Simulation summary

compound & case & theory & remark & result \\
\hline
TiN(001)/m-HfO$_{2}$(010)/TiN(001) stack & C on N's site (in the electrode's outer plane; nearest its centre are C at 0.0 Å, Ti at 2.0 Å and Ti at 2.1 Å) in a stack & PBEsol on r2SCAN geometries & atoms' shifts narrowly missed their lab check; one small model of the interface; the stack has a lower, rebuilt form & defect-induced N 1s BE shift in the initial-state approximation (one atom, 3.1 Å from the defect center) -0.03 eV; defect-induced O 1s BE shift in the initial-state approximation (one atom, 3.1 Å from the defect center) -0.01 eV; defect-induced O 1s BE shift in the initial-state approximation (one atom, 3.2 Å from the defect center) -0.04 eV \\
Si$_{3}$N$_{4}$ on the polar planes of Al$_{0.25}$Ga$_{0.75}$N & N vacancy (charge -1; 2.3 Å into the amorphous Si3N4 from the interface at the N face (000-1) of Al0.25Ga0.75N; nearest its centre are H at 1.2 Å, N at 1.8 Å and Si at 2.0 Å) in a stack & PBEsol on HSE06 geometries & atoms' shifts narrowly missed their lab check; one small model of the interface; includes a wider rearrangement of the stack; a bond of the stack has broken; a lower structure may be missing & defect-induced initial-state N 1s binding-energy shift for one atom 3.6 Å from the defect center (higher-valued of 2 site types at that distance) -0.19 eV; defect-induced Si 2p BE shift in the initial-state approximation (one atom, 3.7 Å from the defect center) -1.00 eV \\
Al$_{2}$O$_{3}$/GaN(0001) stack & Ga vacancy (charge +2; spin moment 1 μB; 3.4 Å into the GaN from the interface at the Ga face (0001) of GaN; nearest its centre are N at 0.7 Å, N at 1.7 Å and N at 1.8 Å) in a stack & PBEsol on HSE06 geometries & atoms' shifts narrowly missed their lab check; one small model of the interface; the glass has partly ordered; includes a wider rearrangement of the stack; atoms move off their sites & defect-induced N 1s BE shift in the initial-state approximation (one atom, 0.7 Å from the defect center) 2.18 eV; defect-induced N 1s BE shift in the initial-state approximation (one atom, 1.7 Å from the defect center) 1.59 eV; defect-induced N 1s BE shift in the initial-state approximation (one atom, 1.8 Å from the defect center) 1.59 eV; defect-induced N 1s BE shift in the initial-state approximation (one atom, 2.0 Å from the defect center) -1.02 eV; defect-induced O 1s BE shift in the initial-state approximation (one atom, 2.9 Å from the defect center) 1.79 eV; defect-induced initial-state Ga 2p binding-energy shift for one atom 3.0 Å from the defect center (lower-valued of 2 site types at that distance) -0.19 eV \\